Relaxed structures from a DFT study of Sc on Hf's site next to interstitial Cu in HfO2 (P21/c)

They can include metastable forms and reference structures, such as a clean host or a free molecule. Learned potentials proposed many of the starting structures, and made any amorphous part.

A periodic cell (CuHf47O96Sc, charge +2), relaxed in HSE06:
145
Lattice="-4.2463 10.3485 -5.2284 4.2463 10.3485 5.2284 11.134 -5.1742 -5.2284" pbc="T T T"
Hf 7.507 7.538 -8.788
O 6.101 6.379 -7.891
O 6.679 3.908 -7.745
O 6.648 9.065 -7.686
O 8.53 1.717 -7.057
O 8.486 6.876 -7.075
O 3.354 6.903 -7.024
Hf 5.103 2.788 -6.76
Hf -0.01 7.975 -6.754
Hf 5.038 7.976 -6.688
Hf 7.337 0.21 -6.34
Hf 2.206 5.379 -6.315
Hf 7.321 5.357 -6.281
Hf 2.216 10.586 -6.321
Hf 7.332 10.562 -6.296
O 9.061 9.45 -6.099
O 9.064 -0.875 -6.034
O 3.937 4.307 -6.043
O 9.052 4.304 -6.022
O -1.216 9.495 -6.013
O 3.907 9.484 -6.002
O 5.779 1.327 -5.365
O 10.893 6.506 -5.354
O 10.896 11.683 -5.35
O 10.874 -3.865 -5.284
O 10.897 1.331 -5.344
O 0.638 6.501 -5.333
O 5.765 6.512 -5.316
O 0.652 11.695 -5.347
O 5.762 11.678 -5.329
O 6.252 3.837 -5.148
O 1.118 9.009 -5.112
O 6.225 9.025 -5.093
O 8.093 0.87 -4.455
O -2.135 11.371 -4.468
O 2.962 6.048 -4.436
O 8.085 6.049 -4.427
O 2.954 11.237 -4.426
O 8.086 11.214 -4.443
Hf 4.685 4.97 -4.154
Hf 9.804 10.128 -4.16
Hf 9.766 -0.207 -4.14
Hf 9.808 4.959 -4.136
Hf -0.379 10.108 -4.144
Hf 4.664 10.143 -4.116
Hf 9.744 15.266 -4.137
Hf 6.946 2.382 -3.742
Hf 12.028 2.368 -3.701
Hf 1.786 7.522 -3.701
Hf 12.031 7.546 -3.697
Hf 6.902 7.554 -3.691
Hf 1.777 12.739 -3.728
Hf 6.879 12.706 -3.693
Hf 12.023 12.725 -3.697
O -1.669 13.721 -3.606
O 8.626 -1.729 -3.401
O 8.662 3.441 -3.431
O 3.519 3.471 -3.42
O 3.481 8.634 -3.398
O 8.624 8.643 -3.425
O -1.661 8.709 -3.41
O 3.479 13.828 -3.407
O 8.601 13.774 -3.417
O 5.392 1.256 -2.773
O 10.464 1.232 -2.724
O 0.194 6.439 -2.719
O 5.324 6.442 -2.713
O 10.463 6.428 -2.73
O 0.185 11.605 -2.741
O 5.311 11.605 -2.709
O 10.459 11.592 -2.747
O 5.316 16.782 -2.726
O 5.92 3.968 -2.579
O 5.802 -1.248 -2.497
O 0.682 3.922 -2.474
O 10.95 3.908 -2.499
O 0.689 9.088 -2.51
O 5.802 9.102 -2.481
O 10.941 9.087 -2.513
O 0.595 14.273 -2.521
O 5.796 14.26 -2.493
O 7.653 1.721 -1.824
O 12.77 1.693 -1.827
O 2.541 6.819 -1.817
O 7.651 6.905 -1.815
O 12.781 6.867 -1.814
O 2.495 12.073 -1.823
O 7.63 12.05 -1.8
O 2.518 17.24 -1.808
Sc 4.505 2.802 -1.718
O 2.53 1.79 -1.639
Hf -0.911 2.792 -1.518
Hf 9.369 2.799 -1.522
Hf -0.904 7.999 -1.532
Hf 4.243 7.974 -1.53
Hf 9.362 7.985 -1.529
Hf -0.886 13.095 -1.518
Hf 4.221 13.145 -1.525
Hf 1.266 0.127 -1.097
Hf 1.282 5.42 -1.086
Hf 6.49 5.392 -1.096
Hf 11.572 5.383 -1.086
Hf 1.35 10.559 -1.088
Hf 6.454 10.564 -1.059
Hf 1.333 15.738 -1.081
O 3.02 4.16 -0.768
O 8.199 4.308 -0.808
O 13.297 4.283 -0.795
O 3.052 9.467 -0.797
O 8.174 9.48 -0.782
O 3.04 14.644 -0.788
O 4.876 6.495 -0.108
O 10.014 6.512 -0.117
O 4.888 11.689 -0.092
Cu 2.603 2.582 -0.019
O 0.22 3.819 0.145
O 10.496 3.839 0.122
O 5.402 3.891 0.102
O 0.238 9.016 0.106
O 5.363 9.011 0.122
O 10.502 9.021 0.108
O 0.234 14.178 0.099
O 5.363 14.19 0.133
O 0.247 19.381 0.107
O 2.097 6.025 0.785
O 12.31 6.037 0.811
O 7.214 6.067 0.791
O 2.08 11.223 0.796
O 2.074 16.405 0.798
O 7.192 11.23 0.877
Hf 3.876 5.041 1.082
Hf 8.924 4.962 1.089
Hf 3.796 10.136 1.082
Hf 8.934 10.139 1.084
Hf 3.78 15.313 1.09
Hf 11.133 7.55 1.525
Hf 6.054 7.558 1.529
Hf 6.034 12.779 1.536
O 2.611 8.627 1.808
O 7.741 8.651 1.832
O 2.621 13.8 1.827
O 4.467 6.442 2.501
O 4.507 11.594 2.538
O 4.912 9.079 2.725
Hf 3.328 7.958 3.692

A periodic cell (CuHf47O96Sc, charge +1, net moment 1 μB), relaxed in HSE06:
145
Lattice="-4.2463 10.3485 -5.2284 4.2463 10.3485 5.2284 11.134 -5.1742 -5.2284" pbc="T T T"
Hf 7.736 7.602 -8.941
O 6.188 6.443 -7.909
O 6.673 3.939 -7.697
O 6.692 9.088 -7.732
O 8.542 1.725 -7.048
O 8.52 6.827 -7.038
O 3.382 6.903 -7.036
Hf 5.084 2.79 -6.758
Hf 0.009 7.967 -6.783
Hf 5.085 8.002 -6.757
Hf 2.247 10.568 -6.359
Hf 7.345 0.219 -6.323
Hf 2.209 5.387 -6.317
Hf 7.34 10.566 -6.308
Hf 7.123 5.399 -6.183
O 9.028 4.361 -6.121
O -1.163 9.464 -6.067
O 9.061 -0.869 -6.033
O 3.94 4.313 -6.018
O 9.047 9.446 -6.023
O 3.965 9.517 -6.049
O 5.777 1.347 -5.351
O 10.881 6.505 -5.354
O 0.702 11.688 -5.383
O 10.917 -3.833 -5.314
O 10.908 1.322 -5.343
O 0.632 6.495 -5.346
O 5.68 6.548 -5.283
O 5.774 11.694 -5.345
O 10.899 11.678 -5.337
O 1.226 8.974 -5.198
O 6.213 3.865 -5.08
O 6.252 9.026 -5.109
O 8.083 0.882 -4.438
O 2.924 6.024 -4.411
O 8.04 6.056 -4.422
O 2.962 11.217 -4.438
O 8.09 11.228 -4.432
Sc -0.225 10.129 -4.343
O -2.16 11.191 -4.348
Hf 9.789 -0.201 -4.148
Hf 4.614 4.956 -4.084
Hf 9.799 4.995 -4.144
Hf 4.674 10.143 -4.137
Hf 9.797 10.128 -4.144
Hf 9.791 15.312 -4.132
Hf 6.901 2.376 -3.698
Hf 12.029 2.374 -3.698
Hf 12.035 7.548 -3.706
Hf 1.779 7.56 -3.706
Hf 6.881 7.576 -3.658
Hf 1.781 12.71 -3.702
Hf 6.893 12.723 -3.707
Hf 12.021 12.705 -3.699
O 8.625 3.478 -3.458
O 8.62 -1.706 -3.42
O 3.469 3.447 -3.392
O 3.513 8.622 -3.425
O 8.611 8.64 -3.406
O -1.628 8.698 -3.406
O -1.653 13.804 -3.401
O 3.492 13.809 -3.412
O 8.616 13.809 -3.412
O 5.336 1.26 -2.744
O 10.458 1.259 -2.732
O 0.193 6.433 -2.725
O 5.32 6.423 -2.697
O 10.449 6.434 -2.74
O 0.204 11.591 -2.73
O 5.329 11.603 -2.726
O 10.462 11.612 -2.732
O 5.336 16.774 -2.74
Cu -2.043 10.374 -2.628
O 5.82 -1.247 -2.543
O 0.678 3.918 -2.498
O 5.795 3.913 -2.485
O 10.934 3.932 -2.511
O 0.728 9.051 -2.505
O 5.804 9.093 -2.485
O 10.933 9.099 -2.512
O 0.678 14.271 -2.496
O 5.807 14.265 -2.5
O 2.506 1.707 -1.773
O 7.664 1.728 -1.84
O 12.771 1.71 -1.815
O 2.524 6.872 -1.817
O 7.639 6.895 -1.798
O 12.77 6.887 -1.819
O 2.523 12.051 -1.82
O 7.634 12.061 -1.815
O 2.528 17.23 -1.824
Hf -0.894 2.798 -1.531
Hf 4.236 2.794 -1.517
Hf 9.373 2.815 -1.54
Hf -0.831 7.926 -1.536
Hf 4.227 7.972 -1.515
Hf 9.361 7.984 -1.526
Hf 4.233 13.148 -1.526
Hf -0.852 13.173 -1.526
Hf 1.357 0.18 -1.066
Hf 1.353 5.381 -1.087
Hf 6.457 5.387 -1.075
Hf 11.591 5.391 -1.085
Hf 1.333 10.554 -1.114
Hf 6.452 10.562 -1.074
Hf 1.346 15.751 -1.088
O 3.052 4.291 -0.787
O 8.182 4.3 -0.81
O 13.312 4.303 -0.788
O 3.044 9.465 -0.795
O 8.18 9.487 -0.807
O 3.046 14.641 -0.793
O 4.883 6.505 -0.097
O 10.023 6.51 -0.12
O 4.879 11.676 -0.105
O 5.359 3.842 0.127
O 10.498 3.849 0.108
O 0.233 3.853 0.112
O 0.188 9.013 0.098
O 5.359 9.02 0.124
O 10.499 9.025 0.093
O 0.243 14.192 0.106
O 5.367 14.18 0.116
O 0.243 19.366 0.139
O 2.077 6.05 0.802
O 7.201 6.041 0.802
O 12.338 6.057 0.8
O 2.061 11.216 0.791
O 7.199 11.225 0.81
O 2.092 16.424 0.798
Hf 3.794 4.961 1.095
Hf 8.918 4.956 1.082
Hf 3.784 10.135 1.091
Hf 8.921 10.135 1.076
Hf 3.803 15.304 1.08
Hf 6.023 7.546 1.529
Hf 11.143 7.553 1.514
Hf 6.002 12.706 1.543
O 2.605 8.639 1.823
O 7.75 8.623 1.789
O 2.612 13.811 1.814
O 4.447 6.431 2.51
O 4.443 11.595 2.516
O 4.927 9.09 2.746
Hf 3.352 7.974 3.706

A periodic cell (CuHf47O96Sc), relaxed in HSE06:
145
Lattice="-4.2463 10.3485 -5.2284 4.2463 10.3485 5.2284 11.134 -5.1742 -5.2284" pbc="T T T"
Hf 7.658 7.554 -8.866
O 6.16 6.416 -7.934
O 6.693 3.917 -7.748
O 6.662 9.084 -7.708
O 8.521 1.706 -7.042
O 3.376 6.902 -7.037
O 8.496 6.904 -7.027
Hf 5.114 2.804 -6.767
Hf -0.01 7.981 -6.752
Hf 5.076 7.986 -6.73
Hf 7.336 0.211 -6.322
Hf 2.209 5.386 -6.317
Hf 7.342 5.378 -6.312
Hf 2.198 10.595 -6.318
Hf 7.335 10.569 -6.305
O 3.947 4.325 -6.064
O 9.051 -0.88 -6.027
O 9.067 4.302 -6.041
O -1.198 9.474 -6.006
O 3.909 9.491 -6.024
O 9.045 9.469 -6.02
O 5.773 1.334 -5.36
O 10.886 -3.843 -5.329
O 10.906 1.32 -5.338
O 0.638 6.505 -5.34
O 5.774 6.516 -5.339
O 10.892 6.506 -5.341
O 0.62 11.706 -5.322
O 5.765 11.687 -5.34
O 10.893 11.671 -5.349
O 6.255 3.841 -5.153
O 1.121 9.014 -5.107
O 6.226 9.027 -5.105
O 8.088 0.876 -4.442
O 8.08 6.04 -4.426
O 2.967 6.064 -4.445
O 2.951 11.247 -4.44
O 8.078 11.225 -4.429
O -2.255 11.128 -4.336
Hf 4.692 4.977 -4.168
Hf 9.788 -0.206 -4.145
Hf 9.806 4.96 -4.144
Hf -0.437 10.074 -4.11
Hf 4.66 10.145 -4.137
Hf 9.797 10.134 -4.142
Hf 9.792 15.293 -4.149
Hf 6.918 2.383 -3.725
Hf 12.033 2.368 -3.702
Hf 1.782 7.531 -3.699
Hf 6.9 7.55 -3.697
Hf 12.027 7.548 -3.696
Hf 1.771 12.747 -3.715
Hf 6.892 12.724 -3.7
Hf 12.023 12.713 -3.706
O 3.489 3.491 -3.486
O 8.616 -1.713 -3.409
O 8.647 3.447 -3.432
O -1.62 8.591 -3.412
O 8.616 8.639 -3.416
O 3.481 8.651 -3.408
O 3.494 13.823 -3.41
O 8.618 13.798 -3.426
O -1.696 13.851 -3.384
O 5.373 1.253 -2.764
O 10.462 1.249 -2.726
O 0.21 6.421 -2.724
O 5.318 6.45 -2.729
O 10.455 6.43 -2.729
O 0.181 11.6 -2.725
O 5.321 11.61 -2.725
O 10.455 11.603 -2.738
O 5.325 16.781 -2.729
O 5.875 3.967 -2.581
O 5.803 -1.25 -2.492
O 0.678 3.911 -2.49
O 10.942 3.919 -2.499
O 0.68 9.084 -2.494
O 5.803 9.102 -2.497
O 10.929 9.091 -2.503
O 0.65 14.264 -2.503
O 5.806 14.266 -2.498
O 2.52 1.701 -1.81
O 7.65 1.723 -1.823
O 12.774 1.705 -1.816
O 2.531 6.87 -1.822
O 7.644 6.895 -1.821
O 12.769 6.884 -1.815
O 2.509 12.065 -1.822
O 7.64 12.065 -1.815
O 2.523 17.234 -1.815
Sc 4.337 2.837 -1.746
Hf -0.896 2.802 -1.524
Hf 9.364 2.807 -1.53
Hf -0.89 7.955 -1.517
Hf 4.238 7.983 -1.53
Hf 9.354 7.976 -1.528
Hf -0.903 13.15 -1.507
Hf 4.231 13.151 -1.524
Hf 1.323 0.203 -1.099
Hf 1.364 5.37 -1.077
Hf 6.459 5.381 -1.095
Hf 11.584 5.39 -1.087
Hf 1.336 10.568 -1.087
Hf 6.461 10.569 -1.081
Hf 1.336 15.739 -1.089
O 3.063 4.26 -0.782
O 8.195 4.314 -0.812
O 13.302 4.297 -0.803
O 3.047 9.475 -0.798
O 8.177 9.475 -0.798
O 3.043 14.642 -0.796
O 4.89 6.518 -0.113
O 10.019 6.512 -0.116
O 4.889 11.684 -0.107
O 0.22 3.84 0.133
O 10.495 3.847 0.116
O 5.444 3.905 0.127
O 0.242 9.013 0.114
O 5.366 9.024 0.116
O 10.492 9.021 0.116
O 0.231 14.188 0.113
O 5.36 14.195 0.117
O 0.232 19.351 0.103
Cu 3.086 2.334 0.288
O 12.327 6.047 0.803
O 2.099 6.063 0.791
O 7.225 6.079 0.787
O 2.074 11.228 0.795
O 7.208 11.228 0.8
O 2.071 16.389 0.796
Hf 3.836 4.986 1.063
Hf 8.919 4.967 1.082
Hf 3.793 10.138 1.086
Hf 8.927 10.14 1.085
Hf 3.794 15.306 1.09
Hf 11.144 7.549 1.527
Hf 6.035 7.555 1.525
Hf 6.032 12.724 1.546
O 2.613 8.639 1.817
O 7.736 8.655 1.828
O 2.607 13.814 1.821
O 4.463 6.439 2.497
O 4.434 11.6 2.508
O 4.929 9.097 2.729
Hf 3.353 7.972 3.697

A periodic cell (CuHf47O96Sc, charge +2), relaxed in DD-r2SCAN (22% exact exchange):
145
Lattice="-4.2408 10.328 -5.2028 4.2408 10.328 5.2028 11.0645 -5.164 -5.2028" pbc="T T T"
Hf 7.447 7.527 -8.747
O 6.048 6.368 -7.851
O 6.633 3.907 -7.714
O 6.6 9.055 -7.654
O 8.458 1.737 -7.007
O 3.305 6.915 -6.973
O 8.419 6.879 -7.029
Hf 5.064 2.782 -6.73
Hf -0.024 7.958 -6.724
Hf 4.998 7.962 -6.657
Hf 7.286 0.209 -6.312
Hf 7.27 5.345 -6.253
Hf 2.179 5.368 -6.289
Hf 7.279 10.541 -6.267
Hf 2.188 10.565 -6.295
O 9.013 9.452 -6.086
O 9.023 -0.849 -6.025
O 3.919 4.323 -6.037
O 9.007 4.317 -6.01
O -1.213 9.494 -6.002
O 3.89 9.492 -5.997
O 10.805 -3.854 -5.257
O 5.735 1.329 -5.338
O 10.826 1.331 -5.315
O 0.616 6.493 -5.305
O 5.721 6.505 -5.289
O 10.822 6.498 -5.325
O 0.627 11.679 -5.322
O 5.714 11.66 -5.301
O 10.825 11.665 -5.322
O 6.214 3.829 -5.129
O 1.107 8.994 -5.096
O 6.189 9.008 -5.075
O 8.029 0.847 -4.415
O 2.925 6.019 -4.402
O 8.022 6.019 -4.388
O 2.912 11.195 -4.389
O 8.023 11.175 -4.405
O -2.134 11.352 -4.447
Hf 9.713 -0.202 -4.12
Hf 4.656 4.967 -4.137
Hf 9.753 4.955 -4.117
Hf -0.384 10.095 -4.128
Hf 4.632 10.129 -4.099
Hf 9.749 10.115 -4.141
Hf 9.689 15.242 -4.119
Hf 6.904 2.382 -3.729
Hf 11.961 2.37 -3.686
Hf 1.768 7.512 -3.687
Hf 6.86 7.546 -3.676
Hf 11.964 7.537 -3.683
Hf 1.759 12.719 -3.712
Hf 6.836 12.687 -3.678
Hf 11.956 12.706 -3.682
O -1.66 13.688 -3.591
O 8.594 -1.747 -3.407
O 8.629 3.415 -3.436
O 3.506 3.452 -3.424
O 3.472 8.599 -3.404
O 8.59 8.608 -3.428
O -1.65 8.682 -3.41
O 8.569 13.727 -3.423
O 3.47 13.782 -3.412
O 5.359 1.252 -2.76
O 10.402 1.231 -2.708
O 0.181 6.427 -2.704
O 5.288 6.429 -2.699
O 10.401 6.417 -2.714
O 0.173 11.582 -2.727
O 5.275 11.582 -2.694
O 10.398 11.571 -2.731
O 5.279 16.748 -2.711
O 5.894 3.966 -2.574
O 5.777 -1.242 -2.493
O 0.682 3.918 -2.47
O 10.899 3.906 -2.495
O 0.689 9.074 -2.505
O 5.775 9.088 -2.477
O 10.89 9.075 -2.508
O 0.598 14.247 -2.516
O 5.771 14.236 -2.489
O 7.598 1.744 -1.798
O 12.692 1.713 -1.803
O 2.517 6.82 -1.797
O 7.597 6.916 -1.79
O 12.702 6.878 -1.79
O 2.467 12.072 -1.798
O 7.577 12.051 -1.777
O 2.49 17.227 -1.785
Sc 4.485 2.798 -1.71
O 2.51 1.798 -1.634
Hf -0.905 2.785 -1.513
Hf 9.324 2.794 -1.518
Hf -0.899 7.983 -1.525
Hf 4.223 7.957 -1.526
Hf 9.318 7.969 -1.524
Hf -0.882 13.072 -1.512
Hf 4.201 13.119 -1.519
Hf 1.262 0.13 -1.099
Hf 1.274 5.406 -1.082
Hf 6.458 5.382 -1.095
Hf 11.514 5.373 -1.084
Hf 1.341 10.538 -1.086
Hf 6.422 10.542 -1.058
Hf 1.326 15.707 -1.079
O 3.007 4.153 -0.769
O 8.177 4.324 -0.827
O 13.249 4.3 -0.811
O 3.051 9.469 -0.814
O 8.149 9.484 -0.8
O 3.041 14.638 -0.805
O 4.848 6.485 -0.108
O 9.962 6.504 -0.114
O 4.861 11.67 -0.09
Cu 2.595 2.579 -0.021
O 0.232 3.81 0.139
O 10.455 3.831 0.113
O 5.383 3.884 0.093
O 0.248 8.998 0.098
O 5.347 8.994 0.114
O 10.462 9.003 0.099
O 0.243 14.152 0.091
O 5.347 14.163 0.123
O 0.257 19.344 0.1
O 2.081 6 0.794
O 7.17 6.036 0.803
O 12.24 6.007 0.824
O 2.061 11.184 0.806
O 2.057 16.357 0.809
O 7.151 11.192 0.883
Hf 3.861 5.033 1.078
Hf 8.889 4.958 1.081
Hf 3.785 10.122 1.074
Hf 8.899 10.125 1.075
Hf 3.771 15.288 1.082
Hf 6.03 7.548 1.517
Hf 11.085 7.541 1.515
Hf 6.013 12.756 1.523
O 2.621 8.594 1.78
O 7.726 8.616 1.802
O 2.631 13.756 1.797
O 4.449 6.43 2.492
O 4.488 11.574 2.526
O 4.906 9.066 2.703
Hf 3.328 7.943 3.673

A periodic cell (CuHf47O96Sc, charge +1, net moment 1 μB), relaxed in DD-r2SCAN (22% exact exchange):
145
Lattice="-4.2408 10.328 -5.2028 4.2408 10.328 5.2028 11.0645 -5.164 -5.2028" pbc="T T T"
Hf 7.675 7.587 -8.902
O 6.132 6.427 -7.868
O 6.628 3.932 -7.665
O 6.645 9.07 -7.699
O 8.469 1.738 -6.998
O 8.457 6.814 -7.001
O 3.332 6.909 -6.984
Hf -0.007 7.946 -6.753
Hf 5.043 2.78 -6.725
Hf 5.043 7.981 -6.724
Hf 7.29 0.213 -6.294
Hf 2.18 5.371 -6.289
Hf 2.218 10.543 -6.332
Hf 7.285 10.54 -6.279
Hf 7.071 5.385 -6.154
O 8.975 4.36 -6.096
O -1.161 9.461 -6.058
O 9.014 -0.85 -6.022
O 3.921 4.326 -6.009
O 8.997 9.44 -6.01
O 3.946 9.518 -6.041
O 0.682 11.667 -5.356
O 10.843 -3.826 -5.286
O 5.729 1.343 -5.321
O 10.834 1.32 -5.313
O 0.609 6.483 -5.318
O 5.633 6.534 -5.254
O 10.807 6.493 -5.325
O 5.725 11.67 -5.315
O 10.825 11.655 -5.308
O 1.213 8.952 -5.179
O 6.172 3.85 -5.059
O 6.214 9.003 -5.09
O 8.018 0.858 -4.398
O 2.882 5.988 -4.372
O 7.979 6.026 -4.385
O 2.92 11.17 -4.399
O 8.025 11.185 -4.394
Sc -0.232 10.108 -4.322
O -2.168 11.157 -4.326
Hf 9.733 -0.2 -4.128
Hf 4.582 4.947 -4.064
Hf 9.741 4.984 -4.123
Hf 4.642 10.124 -4.118
Hf 9.74 10.11 -4.124
Hf 9.735 15.283 -4.113
Hf 6.857 2.372 -3.682
Hf 11.96 2.37 -3.682
Hf 1.761 7.545 -3.692
Hf 11.965 7.535 -3.69
Hf 1.76 12.686 -3.687
Hf 6.849 12.699 -3.69
Hf 11.952 12.683 -3.681
Hf 6.836 7.563 -3.642
O 8.586 3.451 -3.456
O 8.584 -1.726 -3.422
O 3.459 3.417 -3.397
O 3.502 8.581 -3.429
O 8.574 8.602 -3.407
O -1.627 8.679 -3.395
O -1.642 13.76 -3.402
O 3.481 13.758 -3.416
O 8.581 13.76 -3.414
O 5.297 1.254 -2.729
O 10.394 1.252 -2.715
O 0.179 6.418 -2.71
O 5.281 6.406 -2.681
O 10.385 6.418 -2.722
O 0.187 11.563 -2.716
O 5.29 11.577 -2.709
O 10.399 11.586 -2.715
O 5.299 16.737 -2.724
Cu -2.035 10.354 -2.616
O 5.792 -1.243 -2.538
O 0.675 3.911 -2.493
O 5.767 3.906 -2.479
O 10.881 3.924 -2.506
O 0.721 9.035 -2.501
O 5.774 9.077 -2.479
O 10.88 9.082 -2.506
O 0.674 14.241 -2.49
O 5.779 14.237 -2.495
O 2.477 1.722 -1.753
O 7.608 1.743 -1.813
O 12.691 1.723 -1.791
O 2.492 6.879 -1.792
O 7.583 6.9 -1.772
O 12.69 6.892 -1.794
O 2.49 12.047 -1.795
O 7.577 12.058 -1.789
O 2.498 17.214 -1.801
Hf -0.891 2.788 -1.525
Hf 4.214 2.783 -1.512
Hf 9.326 2.804 -1.532
Hf -0.832 7.908 -1.527
Hf 4.205 7.952 -1.508
Hf 9.314 7.963 -1.519
Hf -0.851 13.142 -1.521
Hf 4.21 13.117 -1.521
Hf 1.349 0.177 -1.065
Hf 1.342 5.366 -1.085
Hf 6.422 5.371 -1.071
Hf 11.531 5.375 -1.083
Hf 1.323 10.528 -1.11
Hf 6.417 10.537 -1.071
Hf 1.336 15.715 -1.085
O 3.051 4.302 -0.805
O 8.155 4.31 -0.825
O 13.26 4.312 -0.804
O 3.042 9.466 -0.812
O 8.153 9.488 -0.823
O 3.044 14.63 -0.808
O 4.854 6.493 -0.094
O 9.968 6.496 -0.116
O 4.849 11.654 -0.101
O 0.24 3.842 0.103
O 5.34 3.832 0.12
O 10.455 3.838 0.101
O 0.197 8.993 0.091
O 5.341 8.999 0.116
O 10.456 9.002 0.086
O 5.348 14.149 0.108
O 0.25 14.162 0.1
O 0.251 19.325 0.132
O 2.056 6.017 0.812
O 7.155 6.006 0.815
O 12.267 6.022 0.812
O 2.041 11.173 0.803
O 7.153 11.18 0.821
O 2.075 16.376 0.808
Hf 8.881 4.948 1.075
Hf 3.781 4.954 1.087
Hf 3.771 10.117 1.084
Hf 8.884 10.117 1.069
Hf 3.791 15.276 1.073
Hf 5.998 7.533 1.518
Hf 11.093 7.539 1.504
Hf 5.977 12.683 1.532
O 2.612 8.601 1.794
O 7.734 8.583 1.758
O 2.619 13.764 1.786
O 4.428 6.414 2.501
O 4.424 11.568 2.507
O 4.918 9.072 2.724
Hf 3.349 7.954 3.687

A periodic cell (CuHf47O96Sc), relaxed in DD-r2SCAN (22% exact exchange):
145
Lattice="-4.2408 10.328 -5.2028 4.2408 10.328 5.2028 11.0645 -5.164 -5.2028" pbc="T T T"
Hf 7.595 7.54 -8.823
O 6.102 6.4 -7.89
O 6.646 3.911 -7.715
O 6.613 9.069 -7.674
O 8.445 1.725 -6.988
O 3.324 6.909 -6.983
O 8.421 6.911 -6.972
Hf 5.072 2.795 -6.733
Hf -0.026 7.961 -6.719
Hf 5.035 7.967 -6.696
Hf 7.282 0.207 -6.292
Hf 2.18 5.371 -6.286
Hf 7.288 5.364 -6.282
Hf 7.28 10.545 -6.274
Hf 2.168 10.57 -6.289
O 3.927 4.338 -6.053
O 9.007 -0.857 -6.017
O 9.023 4.315 -6.031
O -1.196 9.474 -5.992
O 3.89 9.493 -6.014
O 9 9.472 -6.011
O 10.813 -3.834 -5.296
O 5.724 1.333 -5.329
O 10.831 1.321 -5.306
O 0.614 6.493 -5.308
O 5.727 6.505 -5.308
O 10.819 6.495 -5.31
O 10.82 11.649 -5.318
O 0.597 11.68 -5.294
O 5.717 11.666 -5.308
O 6.217 3.83 -5.133
O 1.108 8.994 -5.087
O 6.189 9.007 -5.085
O 8.022 0.851 -4.401
O 2.927 6.029 -4.404
O 8.015 6.006 -4.385
O 2.911 11.202 -4.4
O 8.013 11.181 -4.387
O -2.267 11.088 -4.296
Hf 9.732 -0.203 -4.123
Hf 4.661 4.971 -4.147
Hf 9.749 4.953 -4.123
Hf -0.445 10.058 -4.09
Hf 4.629 10.128 -4.116
Hf 9.74 10.117 -4.122
Hf 9.734 15.265 -4.127
Hf 6.875 2.38 -3.708
Hf 11.963 2.368 -3.684
Hf 1.762 7.52 -3.682
Hf 6.856 7.539 -3.68
Hf 11.958 7.536 -3.679
Hf 1.753 12.722 -3.698
Hf 6.847 12.701 -3.681
Hf 11.955 12.691 -3.688
O 3.483 3.461 -3.487
O 8.581 -1.732 -3.411
O 8.613 3.418 -3.435
O -1.605 8.552 -3.414
O 3.471 8.612 -3.411
O 8.582 8.599 -3.419
O 8.582 13.749 -3.428
O -1.683 13.8 -3.388
O 3.483 13.774 -3.412
O 5.337 1.248 -2.746
O 10.398 1.245 -2.707
O 0.196 6.406 -2.705
O 5.28 6.435 -2.711
O 10.392 6.415 -2.711
O 0.167 11.576 -2.709
O 5.282 11.584 -2.706
O 10.392 11.578 -2.719
O 5.286 16.744 -2.71
O 5.852 3.964 -2.573
O 5.775 -1.247 -2.485
O 0.676 3.905 -2.483
O 10.889 3.914 -2.492
O 0.678 9.069 -2.487
O 5.776 9.086 -2.49
O 10.877 9.075 -2.496
O 0.647 14.237 -2.499
O 5.778 14.239 -2.491
O 2.494 1.72 -1.776
O 7.594 1.741 -1.795
O 12.692 1.723 -1.788
O 2.498 6.88 -1.794
O 7.588 6.903 -1.793
O 12.689 6.891 -1.787
O 2.478 12.062 -1.795
O 7.584 12.062 -1.787
O 2.491 17.22 -1.788
Sc 4.323 2.835 -1.729
Hf -0.892 2.793 -1.516
Hf 9.317 2.798 -1.523
Hf -0.887 7.936 -1.509
Hf 4.216 7.964 -1.522
Hf 9.309 7.957 -1.52
Hf -0.9 13.12 -1.5
Hf 4.209 13.121 -1.516
Hf 1.312 0.197 -1.091
Hf 1.354 5.357 -1.072
Hf 6.427 5.369 -1.091
Hf 11.525 5.375 -1.081
Hf 1.326 10.544 -1.082
Hf 6.426 10.545 -1.076
Hf 1.325 15.703 -1.085
O 3.058 4.277 -0.798
O 8.17 4.326 -0.827
O 13.252 4.309 -0.817
O 3.047 9.478 -0.813
O 8.151 9.477 -0.814
O 3.042 14.633 -0.811
O 4.862 6.506 -0.108
O 9.965 6.501 -0.11
O 4.86 11.663 -0.1
O 0.227 3.83 0.128
O 10.453 3.836 0.11
O 5.419 3.887 0.114
O 0.249 8.993 0.108
O 5.348 9.004 0.111
O 10.45 9 0.11
O 0.239 14.157 0.106
O 5.344 14.164 0.113
O 0.239 19.31 0.097
Cu 3.05 2.311 0.26
O 2.077 6.03 0.807
O 7.178 6.044 0.802
O 12.255 6.013 0.819
O 2.054 11.185 0.809
O 7.162 11.183 0.817
O 2.05 16.334 0.811
Hf 3.819 4.976 1.056
Hf 8.883 4.959 1.078
Hf 3.781 10.122 1.081
Hf 8.89 10.123 1.08
Hf 3.782 15.278 1.086
Hf 6.009 7.542 1.517
Hf 11.093 7.537 1.52
Hf 6.011 12.703 1.54
O 2.621 8.602 1.79
O 7.72 8.616 1.801
O 2.616 13.764 1.794
O 4.443 6.423 2.489
O 4.42 11.575 2.503
O 4.92 9.08 2.71
Hf 3.35 7.952 3.678
